TlNF (P21/c) / r2SCAN+rVV10 shifted to the HSE06 gap / zero-frequency electronic refractive index: 1.81 / electronic part of the relative permittivity (ε_el): 3.27 / refractive index at 589 nm: 1.86 / birefringence Δn at long wavelengths: 0.104 / birefringence (λ = 589 nm): 0.121 / Abbe number V_d: 21
Ca2PdCu3Ge4 (P-4m2) / r2SCAN meta-GGA / optical dielectric constant (real part, 633 nm): -12 / Im(ε) at 633 nm: 9.8
yttrium oxytelluride (I4/mmm, tetragonal) / r2SCAN meta-GGA / average electron effective mass: 1.60 m0
Mg3RhSn (Cmcm, orthorhombic) / r2SCAN meta-GGA / CIELAB lightness L*: 78 / CIELAB a* (+ red, − green): -4 / color parameter b*: -3 / chroma C*: 5
RhAu7 (Fm-3m) / r2SCAN meta-GGA / closest Au–Au contact distance: 2.89 Å / distance between the nearest rhodium and gold atoms: 2.89 Å
C30H40CoN6 (P-1, triclinic) / r2SCAN+rVV10 / Co atomic magnetic moment μ(Co): 0.88 μB
Na4Ag3BaF12 (Im-3) / r2SCAN meta-GGA / spacing between the uppermost valence band and the next one of like spin: 0.00 eV / absolute VBM↑–VBM↓ separation: 0.84 eV
WMo5 (C2/m) / r2SCAN meta-GGA / B_0: 281 GPa
Ru3Pt (P-6m2, hexagonal) / r2SCAN meta-GGA / enthalpy of formation: 0.00 eV atom⁻¹
inverse spinel MgGa2O4 (Imma) / r2SCAN meta-GGA / electric field gradient (EFG) V_zz at magnesium nuclei: 0.52 ×10²¹ V/m² / EFG asymmetry parameter η at the Mg site: 0.80 / size of the Mg NMR quadrupolar coupling C_Q: 2.50 MHz / highest ν_NQR(Mg): 0.683 MHz
Rb3CuSe2 (R-3c, rhombohedral) / r2SCAN+rVV10 / electric field gradient (EFG) V_zz at rubidium nuclei: 3.20 ×10²¹ V/m² / EFG asymmetry parameter η at the Rb site: 0.83 / size of the Rb NMR quadrupolar coupling C_Q: 10.3 MHz / highest ν_NQR(Rb): 5.73 MHz / electric field gradient (EFG) V_zz at copper nuclei: -9.54 ×10²¹ V/m² / EFG asymmetry parameter η at the Cu site: 0.00
CuMg14CoO16 (Pmmm, orthorhombic) / r2SCAN+U / electric field gradient (EFG) V_zz at copper nuclei: -20.1 ×10²¹ V/m² / EFG asymmetry parameter η at the Cu site: 0.79 / size of the Cu NMR quadrupolar coupling C_Q: 107 MHz / highest ν_NQR(Cu): 58.6 MHz / electric field gradient (EFG) V_zz at cobalt nuclei: 10.3 ×10²¹ V/m² / EFG asymmetry parameter η at the Co site: 0.47
RbBeSbTe3 (P21/m) / r2SCAN+rVV10 / average Bader volume of Rb: 29.2 Å^3 / average Bader volume of Be: 3.4 Å^3 / average Bader volume of Sb: 24.6 Å^3 / average Bader volume of Te: 46.8 Å^3
Pd5Bi2 (Cccm) / r2SCAN meta-GGA / imaginary part of the interband dielectric function at 0.5 eV: 80 / imaginary part of the interband dielectric function at 0.75 eV: 54 / imaginary part of the interband dielectric function at 1 eV: 40 / imaginary part of the interband dielectric function at 1.25 eV: 37 / imaginary part of the interband dielectric function at 1.5 eV: 32 / imaginary part of the interband dielectric function at 2 eV: 25
VFeNiRh (Pmmm) / r2SCAN meta-GGA / elastic modulus c44: 154 GPa / elastic modulus c55: 174 GPa / elastic modulus c66: 136 GPa
Li6Pt2O7 (P-1, triclinic) / HSE06 hybrid DFT / calculated E_g^dir: 3.09 eV / calculated fundamental gap including spin–orbit effects: 2.95 eV / calculated smallest direct gap including spin–orbit coupling (SOC): 3.05 eV